Relaxed structures from a DFT study of these cases:
- tetrakis(dimethylamido)hafnium adsorbed on a full inhibitor layer of (dimethylamino)trimethylsilane (bound by SiMe3(NMe2) → SiC5H14N* + ½ H2; 1.9 per nm²) on bare Ir(111)
- the reaction Hf(NMe2)4 → C8H23HfN4* + H* (by C-H scission; Hf(NMe2)4 = tetrakis(dimethylamido)hafnium) at a full inhibitor layer of (dimethylamino)trimethylsilane (bound by SiMe3(NMe2) → SiC5H14N* + ½ H2; 1.9 per nm²) on bare Ir(111)
- the reaction [C5H14NSi]* + Hf(NMe2)4 → NMe2* + [C5H14NSi]Hf(NMe2)3* (Hf(NMe2)4 = tetrakis(dimethylamido)hafnium) at a full inhibitor layer of (dimethylamino)trimethylsilane (bound by SiMe3(NMe2) → SiC5H14N* + ½ H2; 1.9 per nm²) on bare Ir(111)
- tetrakis(dimethylamido)hafnium adsorbed on a full inhibitor layer of (dimethylamino)trimethylsilane (bound by SiMe3(NMe2) → SiC5H14N* + ½ H2; 1.9 per nm²), less one molecule per cell, on bare Ir(111)
- the reaction Hf(NMe2)4 → C8H23HfN4* + H* (by C-H scission; Hf(NMe2)4 = tetrakis(dimethylamido)hafnium) at a full inhibitor layer of (dimethylamino)trimethylsilane (bound by SiMe3(NMe2) → SiC5H14N* + ½ H2; 1.9 per nm²), less one molecule per cell, on bare Ir(111)

They can include metastable forms and reference structures, such as a clean host or a free molecule. Learned potentials proposed many of the starting structures, and made any amorphous part.

A slab (C23H66HfIr100N7Si3), relaxed in r2SCAN+rVV10 with the first 50 atoms held:
200
Lattice="13.5546 0 0 -6.7773 11.7386 0 0 0 30" pbc="T T F"
Ir 0 1.565 6
Ir 2.711 1.565 6
Ir 5.422 1.565 6
Ir 8.133 1.565 6
Ir 10.844 1.565 6
Ir -1.355 3.913 6
Ir 1.356 3.913 6
Ir 4.066 3.913 6
Ir 6.777 3.913 6
Ir 9.488 3.913 6
Ir -2.711 6.261 6
Ir 0 6.261 6
Ir 2.711 6.261 6
Ir 5.422 6.261 6
Ir 8.133 6.261 6
Ir -4.066 8.608 6
Ir -1.355 8.608 6
Ir 1.356 8.608 6
Ir 4.066 8.608 6
Ir 6.777 8.608 6
Ir -5.422 10.956 6
Ir -2.711 10.956 6
Ir 0 10.956 6
Ir 2.711 10.956 6
Ir 5.422 10.956 6
Ir 1.355 0.783 8.213
Ir 4.066 0.783 8.213
Ir 6.777 0.783 8.213
Ir 9.488 0.783 8.213
Ir 12.199 0.783 8.213
Ir 0 3.13 8.213
Ir 2.711 3.13 8.213
Ir 5.422 3.13 8.213
Ir 8.133 3.13 8.213
Ir 10.844 3.13 8.213
Ir -1.356 5.478 8.213
Ir 1.355 5.478 8.213
Ir 4.066 5.478 8.213
Ir 6.777 5.478 8.213
Ir 9.488 5.478 8.213
Ir -2.711 7.826 8.213
Ir 0 7.826 8.213
Ir 2.711 7.826 8.213
Ir 5.422 7.826 8.213
Ir 8.133 7.826 8.213
Ir -4.066 10.174 8.213
Ir -1.355 10.174 8.213
Ir 1.355 10.174 8.213
Ir 4.066 10.174 8.213
Ir 6.777 10.174 8.213
Ir 0 0.004 10.378
Ir 2.719 0.008 10.429
Ir 10.842 0.005 10.392
Ir 1.365 2.343 10.4
Ir 4.062 2.342 10.398
Ir 6.781 2.345 10.392
Ir 9.503 2.346 10.413
Ir 12.188 2.344 10.41
Ir 0.001 4.692 10.384
Ir 2.719 4.698 10.38
Ir 5.423 4.711 10.414
Ir 8.135 4.691 10.395
Ir 10.842 4.688 10.392
Ir -4.062 7.043 10.381
Ir -1.354 7.046 10.375
Ir 1.364 7.046 10.385
Ir 4.078 7.047 10.439
Ir 6.767 7.037 10.399
Ir -5.421 9.394 10.385
Ir -2.71 9.412 10.411
Ir 0.002 9.395 10.384
Ir 2.723 9.385 10.413
Ir 5.412 9.386 10.401
Ir -1.373 11.734 10.409
Ir 1.361 11.737 10.383
Ir 0.009 1.57 12.538
Ir 1.343 3.934 12.549
Ir 4.065 3.917 12.547
Ir 8.158 6.257 12.546
Ir 6.793 8.621 12.545
Ir 5.434 10.953 12.536
Ir 5.447 1.583 12.554
Ir 8.126 1.558 12.564
Ir -1.34 3.936 12.558
Ir 6.783 3.896 12.556
Ir 9.492 3.918 12.589
Ir 2.689 6.25 12.555
Ir -2.703 6.276 12.56
Ir -0.005 6.262 12.566
Ir -4.08 8.592 12.551
Ir -1.342 8.594 12.553
Ir 1.338 8.605 12.558
Ir -5.44 10.944 12.554
Ir 0.013 10.945 12.551
Ir 2.694 10.966 12.552
Ir 2.708 1.591 12.672
Ir 10.859 1.553 12.728
Ir 5.443 6.253 12.715
Ir 4.06 8.626 12.683
Ir -2.714 10.946 12.703
H 9.37 3.965 14.547
C 11.353 1.301 14.784
C 2.662 1.802 14.77
C 4.002 8.786 14.789
H 11.782 0.29 14.904
H -5.929 10.463 14.949
H 12.187 1.982 15.022
H 1.723 2.295 15.049
N 5.592 6.266 14.976
H 7.704 6.44 14.972
H -0.577 10.845 14.979
N -2.693 10.915 14.957
H 3.471 2.468 15.092
H 6.514 4.376 15.116
H 2.773 5.165 15.084
H 6.842 7.979 15.131
H -2 8.925 15.117
H -3.761 9.085 15.108
H 3.034 9.215 15.081
H 4.772 9.49 15.127
H 5.515 0.732 15.167
H 11.016 4.041 15.247
H 4.75 4.332 15.197
H 7.943 0.745 15.324
H 1.785 6.58 15.351
C 6.835 6.928 15.434
C -1.388 11.42 15.444
C 9.969 4.062 15.548
C 5.631 4.89 15.512
C -2.834 9.536 15.472
Si 2.765 0.219 15.694
C 2.681 6.062 15.7
H -1.472 6.388 15.724
Si 4.165 7.182 15.677
H 0.246 8.069 15.691
H 2.12 11.059 15.705
H 9.705 5.064 15.901
C -5.599 10.989 15.853
C 8.638 0.324 16.056
H -6.393 11.696 16.118
Si 10.164 1.389 16.208
N 9.643 3.05 16.474
H 6.923 6.854 16.524
H -1.313 11.31 16.531
H 7.516 3.062 16.647
H 5.689 4.909 16.609
H -2.831 9.541 16.571
H 2.489 5.744 16.733
H -5.516 10.257 16.663
H 1.735 3.538 16.757
C -1.615 6.567 16.804
C 0.187 8.19 16.786
H -2.453 7.273 16.91
H 8.122 0.222 17.017
H -0.376 9.115 16.979
H 0.114 4.15 17.072
H 1.212 8.356 17.144
C 8.425 3.26 17.234
H -1.935 5.625 17.258
N -0.399 7.033 17.429
C 3.279 0.568 17.472
H 4.109 1.274 17.547
C 4.566 7.54 17.484
C 1 3.718 17.553
H 8.38 4.293 17.597
H 5.338 8.301 17.615
C 11.1 0.823 17.736
H 4.547 11.492 17.673
H 12.046 1.36 17.84
H 3.65 7.922 17.949
H 2.421 1.022 17.976
H 0.715 2.737 17.967
H -3.237 11.407 18.036
H 8.408 2.599 18.104
H 4.851 6.65 18.053
H 3.54 4.041 18.262
H 10.522 0.987 18.65
N 1.528 4.604 18.569
H -1.383 3.8 19.02
C 2.796 4.134 19.072
Hf 0.428 6.246 19.105
H 1.296 9.428 19.188
H 2.713 3.141 19.541
H 10.676 4.447 19.704
H 3.203 4.824 19.816
C -1.807 4.283 19.905
H 2.837 9.215 20.036
C 1.756 9.012 20.087
N -1.125 5.522 20.207
N 1.477 7.6 20.199
H -1.739 3.562 20.735
H 1.365 9.569 20.951
H -2.746 6.408 21.238
C -1.681 6.166 21.377
C 2.037 7.024 21.408
H 3.135 7.081 21.424
H 1.764 5.963 21.5
H -1.154 7.1 21.592
H -1.61 5.526 22.271
H 1.663 7.528 22.311

A slab (C23H66HfIr100N7Si3), relaxed in r2SCAN+rVV10 with the first 50 atoms held:
200
Lattice="13.5546 0 0 -6.7773 11.7386 0 0 0 30" pbc="T T F"
Ir 0 1.565 6
Ir 2.711 1.565 6
Ir 5.422 1.565 6
Ir 8.133 1.565 6
Ir 10.844 1.565 6
Ir -1.355 3.913 6
Ir 1.356 3.913 6
Ir 4.066 3.913 6
Ir 6.777 3.913 6
Ir 9.488 3.913 6
Ir -2.711 6.261 6
Ir 0 6.261 6
Ir 2.711 6.261 6
Ir 5.422 6.261 6
Ir 8.133 6.261 6
Ir -4.066 8.608 6
Ir -1.355 8.608 6
Ir 1.356 8.608 6
Ir 4.066 8.608 6
Ir 6.777 8.608 6
Ir -5.422 10.956 6
Ir -2.711 10.956 6
Ir 0 10.956 6
Ir 2.711 10.956 6
Ir 5.422 10.956 6
Ir 1.355 0.783 8.213
Ir 4.066 0.783 8.213
Ir 6.777 0.783 8.213
Ir 9.488 0.783 8.213
Ir 12.199 0.783 8.213
Ir 0 3.13 8.213
Ir 2.711 3.13 8.213
Ir 5.422 3.13 8.213
Ir 8.133 3.13 8.213
Ir 10.844 3.13 8.213
Ir -1.356 5.478 8.213
Ir 1.355 5.478 8.213
Ir 4.066 5.478 8.213
Ir 6.777 5.478 8.213
Ir 9.488 5.478 8.213
Ir -2.711 7.826 8.213
Ir 0 7.826 8.213
Ir 2.711 7.826 8.213
Ir 5.422 7.826 8.213
Ir 8.133 7.826 8.213
Ir -4.066 10.174 8.213
Ir -1.355 10.174 8.213
Ir 1.355 10.174 8.213
Ir 4.066 10.174 8.213
Ir 6.777 10.174 8.213
Ir 0 0.009 10.377
Ir 2.715 0.019 10.4
Ir 5.415 0.016 10.399
Ir 8.134 0.001 10.378
Ir 10.846 0.013 10.394
Ir 1.366 2.346 10.413
Ir 6.76 2.344 10.401
Ir 9.496 2.347 10.403
Ir -1.359 2.358 10.436
Ir -2.701 4.689 10.405
Ir -0.013 4.684 10.416
Ir 2.715 4.691 10.392
Ir 5.415 4.701 10.403
Ir 8.128 4.69 10.391
Ir -4.066 7.044 10.373
Ir -1.354 7.041 10.374
Ir 1.36 7.041 10.375
Ir 6.77 7.044 10.38
Ir 4.069 7.055 10.411
Ir -5.423 9.399 10.385
Ir -2.71 9.401 10.384
Ir 0.003 9.391 10.38
Ir 2.723 9.388 10.398
Ir 5.413 9.39 10.402
Ir 4.064 2.333 10.45
Ir 8.15 1.573 12.538
Ir -2.722 6.29 12.544
Ir 6.794 8.613 12.546
Ir -2.707 10.946 12.549
Ir 0.003 10.923 12.533
Ir 2.696 10.957 12.529
Ir 5.439 10.964 12.533
Ir 0.012 1.554 12.555
Ir 1.376 3.93 12.554
Ir 4.057 3.936 12.565
Ir 6.783 3.944 12.561
Ir 9.481 3.933 12.551
Ir 0.011 6.282 12.553
Ir 2.706 6.26 12.564
Ir 5.43 6.274 12.598
Ir 8.143 6.268 12.553
Ir -4.066 8.605 12.555
Ir -1.358 8.608 12.556
Ir 1.34 8.598 12.554
Ir -5.426 10.948 12.551
Ir 5.469 1.537 12.731
Ir 10.841 1.554 12.695
Ir -1.357 3.947 12.711
Ir 4.061 8.626 12.697
Ir 2.686 1.539 12.785
H 7.936 1.551 14.564
H 6.508 3.56 14.726
C 10.745 1.425 14.801
N 5.823 1.552 14.818
C 4 9.095 14.762
C 2.749 1.597 14.936
H 0.425 11.697 14.931
N -1.328 4.067 14.98
H 0.782 4.166 14.994
H 8.994 4.534 14.982
H 6.778 8.56 14.995
H 3.045 9.588 14.995
H 4.772 9.845 14.989
H -2.722 10.705 15.017
H 9.791 0.977 15.103
H 3.815 1.415 15.14
H -2.392 5.906 15.089
H -0.628 6.057 15.112
H 13.276 0.37 15.151
H 11.502 0.724 15.157
C 7.109 1.021 15.157
H 0.114 2.542 15.207
H 2.575 2.649 15.2
H 4.801 3.357 15.165
H 2.945 5.687 15.218
H -4.155 9.702 15.193
C 5.788 2.908 15.296
H 7.779 7.146 15.324
H -0.689 9.717 15.332
H 7.243 10.56 15.285
C -0.02 3.59 15.474
C -1.472 5.457 15.471
Si 10.904 3.02 15.701
N 5.724 6.869 15.66
C 6.904 7.706 15.675
H 1.012 9.659 15.73
C -3.316 10.137 15.75
H 1.865 6.933 15.828
C -6.486 11.484 15.841
C 9.354 4.039 15.891
C 2.827 6.441 16.004
Si 4.204 7.705 15.961
H -2.717 9.307 16.142
C 0.006 9.509 16.148
Si 1.877 0.619 16.241
H 7.368 1.214 16.212
H 8.558 3.37 16.233
H 6.819 5.161 16.158
H 6.094 2.951 16.346
H -0.081 8.441 16.404
H 5.08 5.063 16.487
C 5.948 5.717 16.509
H 0.045 3.723 16.559
H -1.48 5.47 16.572
H 9.498 4.805 16.659
H 7.121 8.088 16.689
H 6.456 11.268 16.721
N -3.77 11.022 16.849
H 2.78 5.934 16.974
N -0.215 10.353 17.31
H -5.391 9.75 17.368
H 12.242 1.931 17.53
C 11.408 2.633 17.478
H 6.141 6.005 17.56
H 1.611 2.669 17.681
H 3.95 2.883 17.671
C 4.326 8.466 17.688
H 5.062 9.274 17.719
Hf -1.74 11.629 17.656
C 1.637 1.592 17.849
C -4.504 10.182 17.834
H 1.807 10.561 17.895
H 10.549 2.152 17.958
H 3.367 8.888 17.994
H -1.893 3.513 18.075
H 5.333 3.804 18.245
H -3.867 9.365 18.173
H 0.698 1.311 18.332
N 5.587 1.72 18.32
C 0.854 10.162 18.273
C 4.745 2.897 18.419
H 4.609 7.723 18.441
H 1.006 9.092 18.477
H 2.431 1.403 18.577
H 7.389 2.783 18.587
H -4.799 10.777 18.698
H 7.493 1.05 18.92
C 6.845 1.924 19.01
H -1.636 8.925 19.044
H 0.624 10.649 19.222
H 4.283 3 19.414
N -2.058 10.929 19.532
C -1.954 9.529 19.896
H 6.695 2.125 20.082
H -2.914 9.131 20.261
H 4.29 1.037 20.44
H -1.222 9.385 20.704
C -2.455 11.714 20.683
H -3.451 11.418 21.05
H -1.755 11.576 21.52

A slab (C23H66HfIr100N7Si3), relaxed in r2SCAN+rVV10 with the first 50 atoms held:
200
Lattice="13.5546 0 0 -6.7773 11.7386 0 0 0 30" pbc="T T F"
Ir 0 1.565 6
Ir 2.711 1.565 6
Ir 5.422 1.565 6
Ir 8.133 1.565 6
Ir 10.844 1.565 6
Ir -1.355 3.913 6
Ir 1.356 3.913 6
Ir 4.066 3.913 6
Ir 6.777 3.913 6
Ir 9.488 3.913 6
Ir -2.711 6.261 6
Ir 0 6.261 6
Ir 2.711 6.261 6
Ir 5.422 6.261 6
Ir 8.133 6.261 6
Ir -4.066 8.608 6
Ir -1.355 8.608 6
Ir 1.356 8.608 6
Ir 4.066 8.608 6
Ir 6.777 8.608 6
Ir -5.422 10.956 6
Ir -2.711 10.956 6
Ir 0 10.956 6
Ir 2.711 10.956 6
Ir 5.422 10.956 6
Ir 1.355 0.783 8.213
Ir 4.066 0.783 8.213
Ir 6.777 0.783 8.213
Ir 9.488 0.783 8.213
Ir 12.199 0.783 8.213
Ir 0 3.13 8.213
Ir 2.711 3.13 8.213
Ir 5.422 3.13 8.213
Ir 8.133 3.13 8.213
Ir 10.844 3.13 8.213
Ir -1.356 5.478 8.213
Ir 1.355 5.478 8.213
Ir 4.066 5.478 8.213
Ir 6.777 5.478 8.213
Ir 9.488 5.478 8.213
Ir -2.711 7.826 8.213
Ir 0 7.826 8.213
Ir 2.711 7.826 8.213
Ir 5.422 7.826 8.213
Ir 8.133 7.826 8.213
Ir -4.066 10.174 8.213
Ir -1.355 10.174 8.213
Ir 1.355 10.174 8.213
Ir 4.066 10.174 8.213
Ir 6.777 10.174 8.213
Ir -0.001 0.009 10.376
Ir 2.713 0.014 10.394
Ir 5.416 0.011 10.377
Ir 8.138 0.006 10.371
Ir 10.844 0.014 10.398
Ir 1.371 2.34 10.413
Ir 9.48 2.335 10.444
Ir 6.776 2.353 10.387
Ir 12.192 2.354 10.444
Ir -2.7 4.68 10.409
Ir -0.009 4.677 10.41
Ir 2.722 4.689 10.389
Ir 5.414 4.718 10.422
Ir 8.133 4.696 10.387
Ir -1.356 7.033 10.367
Ir 1.364 7.035 10.369
Ir 6.763 7.044 10.401
Ir 9.486 7.041 10.371
Ir 4.074 7.055 10.428
Ir -5.425 9.397 10.386
Ir -2.712 9.393 10.379
Ir 0.002 9.388 10.372
Ir 2.72 9.39 10.4
Ir 5.414 9.391 10.401
Ir 4.076 2.33 10.462
Ir 6.785 3.977 12.539
Ir -2.727 6.281 12.548
Ir 0.014 6.275 12.542
Ir 1.333 8.587 12.546
Ir 6.795 8.633 12.548
Ir -2.714 10.939 12.534
Ir -0.004 10.87 12.5
Ir 2.694 10.968 12.53
Ir 5.44 10.975 12.537
Ir 0.013 1.551 12.562
Ir 5.458 1.563 12.649
Ir 8.096 1.563 12.631
Ir 1.381 3.924 12.551
Ir 4.062 3.925 12.578
Ir 9.477 3.936 12.56
Ir 2.698 6.25 12.56
Ir 8.151 6.273 12.553
Ir -4.068 8.604 12.553
Ir -1.361 8.589 12.552
Ir -5.425 10.952 12.554
Ir 10.828 1.566 12.707
Ir -1.341 3.945 12.703
Ir 5.414 6.29 12.72
Ir 4.049 8.658 12.664
Ir 2.72 1.526 12.791
N 6.813 1.395 14.324
H -0.122 11.001 14.571
H 7.021 3.435 14.725
C 3.959 9.104 14.731
C 10.669 1.552 14.824
C 2.924 1.515 14.938
H 0.919 4.007 14.913
N -1.188 4.071 14.991
H 3.017 9.617 14.976
H -3.813 9.719 14.964
H 4.767 9.791 15.012
C 6.854 0.19 15.143
H 9.646 1.247 15.084
H 4.003 1.411 15.137
H 9.064 4.636 15.105
H 2.452 5.765 15.064
H -2.08 5.997 15.112
H -0.315 5.988 15.052
N 5.436 6.541 15.113
H 7.55 6.615 15.088
H 6.762 8.193 15.127
H -2.411 10.78 15.094
H 11.317 0.76 15.216
H 0.146 2.442 15.175
H 2.696 2.548 15.242
H 7.252 10.594 15.234
H -0.217 0.434 15.324
C 6.837 2.5 15.261
H 4.647 4.583 15.282
C 0.096 3.499 15.437
C -1.191 5.471 15.463
C 6.709 7.17 15.518
H 7.839 0.079 15.616
Si 10.994 3.124 15.732
H 1.648 7.168 15.736
Si 4.067 7.569 15.717
C -3.046 10.091 15.655
H 5.878 2.568 15.791
H 6.344 4.779 15.762
C 5.36 5.234 15.792
C 2.526 6.525 15.85
H 6.088 0.262 15.932
C -6.376 11.47 15.887
H 7.645 2.355 15.989
C 9.575 4.313 16.017
H -2.454 9.228 15.976
Si 2.064 0.496 16.233
H 0.225 3.641 16.517
H 9.935 5.206 16.534
H -1.137 5.5 16.563
H 6.806 7.182 16.613
H -0.511 8.152 16.603
H -0.177 9.879 16.632
H 8.847 3.834 16.676
H 5.075 5.345 16.849
H 2.474 6.026 16.824
H -5.207 9.293 16.752
N -3.679 10.782 16.814
H 6.649 11.198 16.806
C -0.207 8.981 17.257
H 12.295 1.882 17.493
C 11.529 2.66 17.488
C 4.486 8.061 17.5
H 5.302 8.786 17.547
C -4.546 9.769 17.479
H 0.818 8.785 17.598
H 7.892 1.105 17.82
C 1.913 1.493 17.832
H 0.924 1.953 17.887
H 2.64 2.307 17.868
H 3.597 8.55 17.915
H -3.922 8.966 17.901
H 10.652 2.249 18
H 5.971 2.65 17.966
H -1.668 3.504 18.084
H 4.729 7.223 18.159
H -5.146 10.221 18.268
N -1.115 9.146 18.386
H 0.941 11.188 18.424
Hf -2.145 10.861 18.479
C 7.419 0.484 18.592
N 5.972 0.62 18.567
H 2.026 0.882 18.735
H -1.498 7.089 18.678
C 5.576 2.004 18.76
H 4.488 2.108 18.756
C -1.136 7.968 19.229
H 7.821 0.8 19.564
H -0.129 7.731 19.597
H 5.947 2.392 19.72
H -1.78 8.123 20.096
H -3.962 8.969 20.094
N -3.124 10.907 20.246
H 4.335 1.072 20.842
C -3.949 9.829 20.764
H -4.988 10.155 20.911
C 3.699 0.264 21.2
H 2.695 0.674 21.381
H -3.573 9.483 21.736
H -2.681 11.666 22.167

A slab (C15H42Ir100N3Si3), relaxed in r2SCAN+rVV10 with the first 50 atoms held:
163
Lattice="13.5546 0 0 -6.7773 11.7386 0 0 0 25" pbc="T T F"
Ir 0 1.565 6
Ir 2.711 1.565 6
Ir 5.422 1.565 6
Ir 8.133 1.565 6
Ir 10.844 1.565 6
Ir -1.355 3.913 6
Ir 1.356 3.913 6
Ir 4.066 3.913 6
Ir 6.777 3.913 6
Ir 9.488 3.913 6
Ir -2.711 6.261 6
Ir 0 6.261 6
Ir 2.711 6.261 6
Ir 5.422 6.261 6
Ir 8.133 6.261 6
Ir -4.066 8.608 6
Ir -1.355 8.608 6
Ir 1.356 8.608 6
Ir 4.066 8.608 6
Ir 6.777 8.608 6
Ir -5.422 10.956 6
Ir -2.711 10.956 6
Ir 0 10.956 6
Ir 2.711 10.956 6
Ir 5.422 10.956 6
Ir 1.355 0.783 8.213
Ir 4.066 0.783 8.213
Ir 6.777 0.783 8.213
Ir 9.488 0.783 8.213
Ir 12.199 0.783 8.213
Ir 0 3.13 8.213
Ir 2.711 3.13 8.213
Ir 5.422 3.13 8.213
Ir 8.133 3.13 8.213
Ir 10.844 3.13 8.213
Ir -1.356 5.478 8.213
Ir 1.355 5.478 8.213
Ir 4.066 5.478 8.213
Ir 6.777 5.478 8.213
Ir 9.488 5.478 8.213
Ir -2.711 7.826 8.213
Ir 0 7.826 8.213
Ir 2.711 7.826 8.213
Ir 5.422 7.826 8.213
Ir 8.133 7.826 8.213
Ir -4.066 10.174 8.213
Ir -1.355 10.174 8.213
Ir 1.355 10.174 8.213
Ir 4.066 10.174 8.213
Ir 6.777 10.174 8.213
Ir 0.002 0.004 10.38
Ir 2.723 0.007 10.433
Ir 10.846 0.007 10.396
Ir 1.361 2.342 10.402
Ir 4.059 2.342 10.398
Ir 6.776 2.347 10.384
Ir 9.503 2.344 10.398
Ir -1.359 2.355 10.435
Ir -2.7 4.683 10.407
Ir -0.015 4.683 10.413
Ir 2.716 4.698 10.382
Ir 5.42 4.715 10.411
Ir 8.135 4.694 10.383
Ir -4.064 7.043 10.377
Ir -1.353 7.041 10.373
Ir 1.363 7.043 10.379
Ir 6.764 7.039 10.399
Ir 4.076 7.051 10.435
Ir -5.421 9.395 10.385
Ir -2.71 9.41 10.408
Ir 0.002 9.393 10.381
Ir 2.724 9.386 10.405
Ir 5.414 9.386 10.401
Ir -1.372 11.734 10.406
Ir 1.362 11.737 10.38
Ir 0.016 1.552 12.55
Ir 5.45 1.582 12.545
Ir 1.367 3.929 12.543
Ir 4.063 3.923 12.545
Ir 9.476 3.916 12.549
Ir -2.716 6.282 12.545
Ir 8.152 6.253 12.544
Ir -1.339 8.594 12.547
Ir 6.798 8.621 12.546
Ir 0.019 10.949 12.546
Ir 2.688 10.961 12.542
Ir 5.443 10.961 12.54
Ir 8.118 1.563 12.554
Ir 6.79 3.898 12.553
Ir 0.005 6.277 12.553
Ir 2.692 6.255 12.558
Ir -4.077 8.59 12.551
Ir 1.341 8.6 12.556
Ir -5.437 10.946 12.559
Ir 10.839 1.542 12.682
Ir 2.721 1.587 12.688
Ir -1.359 3.929 12.714
Ir 5.436 6.258 12.713
Ir 4.064 8.634 12.673
Ir -2.697 10.931 12.707
C 10.861 1.301 14.782
C 2.957 1.774 14.78
C 4.08 8.887 14.772
H 9.063 4.412 14.937
H 2.398 5.712 14.949
H 3.933 2.233 14.989
N -1.325 3.969 14.984
H 0.783 4.024 14.963
N 5.536 6.271 14.987
H 7.655 6.283 14.96
H -5.775 10.431 14.962
H -0.481 10.703 14.975
N -2.595 10.839 14.988
H 11.708 0.666 15.068
H 9.956 0.766 15.098
H -2.388 5.799 15.143
H -1.939 8.834 15.143
H -3.698 9.029 15.112
H 3.159 9.396 15.084
H 4.909 9.548 15.055
H 5.672 0.606 15.199
H 0.087 2.407 15.179
H 2.217 2.465 15.19
H 6.281 4.299 15.154
H 4.515 4.427 15.187
H -0.625 5.955 15.159
H 6.914 7.878 15.17
C 6.832 6.823 15.446
C -0.02 3.46 15.454
C 5.44 4.895 15.525
C -1.464 5.346 15.51
C -2.768 9.458 15.494
C -1.265 11.298 15.461
Si 2.905 0.193 15.71
Si 10.928 2.89 15.701
Si 4.201 7.308 15.704
C 9.331 3.841 15.833
C 2.638 6.3 15.842
C -5.5 11.026 15.841
H 0.476 0.018 15.989
H 8.519 3.128 16.005
H 1.798 6.983 16.005
H 0.076 3.579 16.54
H 6.93 6.712 16.532
H -1.181 11.167 16.546
H 5.47 4.912 16.624
H -1.464 5.333 16.609
H -2.778 9.454 16.593
H 9.367 4.535 16.679
H 2.698 5.615 16.694
H -5.486 10.363 16.712
C 3.397 0.539 17.496
C 11.429 2.534 17.483
C 4.692 7.693 17.481
H 5.528 8.392 17.547
H 4.258 1.204 17.578
H 12.285 1.862 17.558
H 2.55 1.041 17.976
H 10.582 2.034 17.963
H 3.831 8.171 17.958
H -1.911 3.432 18.069
H 4.934 6.807 18.073
H -3.175 11.377 18.08
